We ran DD-r2SCANH with spin-orbit coupling on ordered In0.5Ga0.5F2 (Pnma, no. 62) and found that its calculated bandgap energy is 4.4 eV. We ran r²SCAN on the (100) surface of Cu3Al (Pmmn) and found that its WF is 4.9 eV. We ran r2SCAN+rVV10 on (NH4)2Cd(NH3)2(C2O4)Cl2 (P-1, no. 2) and found that its atomic volume is 10 Å³ per atom. When YScS3 (Pnma) is calculated with r²SCAN, the atomic volume is 21 Å³ per atom. When the (011) facet of MoTh2N3 (Immm, no. 71) is calculated with r²SCAN, the WF is 3.0 eV. When Mg31PoTe24S8 (Cm, no. 8) is calculated with HSEsol, the net spin moment is 0.0 μB per atom. When Sn4RhLa4 (C2/m, no. 12) is calculated with r²SCAN, the ΔEf is -0.9 eV atom⁻¹. We ran r2SCANh on Ta3AgLa12O28 (P2/m, no. 10) and found that its net spin moment is 0.0 μB per atom. When Zn2BiLi3O6 (C2/m, no. 12) is calculated with r²SCAN, the G is 56 GPa and the Young's modulus is 144 GPa. We ran r²SCAN on Mo4Ta2C5 (P2/m, no. 10) and found that its ΔEf is -0.3 eV atom⁻¹. When the (001) facet of ReSb5O28S4 (P-1, no. 2) is calculated with HSE06, as a correction to r2SCAN+rVV10, the ionization energy I from DFT-HSE06 is 10.40 eV and the depth of the HSE06 conduction band edge below the vacuum level at the most stable surface is 7.43 eV. We ran r²SCAN on Pb2Ti9C6 (P-31m, no. 162) and found that its atomic volume is 14 Å³ per atom. We ran r2SCAN+rVV10 on Nb2CsSb2 (P-3m1, no. 164) and found that its atomic volume is 30 Å³ per atom. When CdSr5P2F (I4/mcm, no. 140) is calculated with r²SCAN, the G is 26 GPa and the Young's modulus is 63 GPa. When Ga2Ba5 (Ibam, no. 72) is calculated with GGA-PBEsol, the theoretical density is 5.03 g/cm^3, the energy relative to competing phases is 33 meV/atom and the electronic DOS g(EF) is 0.40 per eV per atom. When ThCaB4C2 (R-3m, no. 166) is calculated with r²SCAN, the net spin moment is 0.0 μB per atom. We ran r²SCAN on the (010) surface of CuZnGaSe3 (Cm) and found that its ionization potential is 5.3 eV. We ran revTPSS on Zr5HgN4 (R-3m, no. 166) and found that its atomic volume is 14 Å³ per atom. When Sr4As2O (I4/mmm, no. 139) is calculated with HSE, the calculated direct band gap is 1.91 eV and the calculated Eg^SOC is 1.76 eV. When TbNb4S8 (P63/mmc) is calculated with r²SCAN, the G is 48 GPa and the Young's modulus is 119 GPa. We ran r2SCAN+U on CoNiSiO4 (Imma, no. 74) and found that its calculated direct band gap is 3.04 eV. When Pt2SnGe2 (P63/mmc) is calculated with r²SCAN, the ΔEf is -0.5 eV atom⁻¹. We ran r²SCAN on Al2NiLi (Fm-3m, no. 225) and found that its G is 80 GPa and its Young's modulus is 195 GPa. When Os3Zr3SiP2 (P-62m, no. 189) is calculated with r²SCAN, the theoretical density is 11.11 g/cm^3, the energy relative to competing phases is -47 meV/atom, the E_coh is 6.92 eV atom⁻¹ and the electronic DOS g(EF) is 0.43 per eV per atom.